Fe7O8 (P-1, no. 2) was studied in r²SCAN+U, where its absolute difference between majority- and minority-spin VBM energies equals 0.09 eV and its absolute difference between majority- and minority-spin CBM energies equals 0.41 eV.
Within r²SCAN, Gd7YO12 (I212121, no. 24) is found to have an absolute difference between majority- and minority-spin VBM energies of 0.11 eV and an absolute difference between majority- and minority-spin CBM energies of 0.19 eV.